[r2SCAN] amorphous InGaZnO4 (a-InGaZnO4), O atom (bonded to 2 In and 2 Zn; 2.69 Å from the defect) at an O vacancy holding two H (charge 0; as two H on metals; the missing O was bonded to 3 In and 1 Ga; nearest metals Ga at 1.7 Å, In at 2.1 Å, In at 2.3 Å, In at 2.6 Å and Zn at 3.4 Å) (remark: such values missed their lab check; a learned potential made the glass): NQCC C_Q for ¹⁷O = 4.04 MHz, electric-field-gradient (EFG) asymmetry η = 0.77
[HSE06 on r2SCAN geometries] amorphous In-Ga-Zn oxide (In:Ga:Zn = 1:1:4), O atom (bonded to 4 Zn at 1.99 to 2.09 Å), defect-free, quenched sample 1 (remark: such values missed their lab check; a learned potential made the glass; the sign means little, as η is near 1): NQCC C_Q for ¹⁷O = -2.10 MHz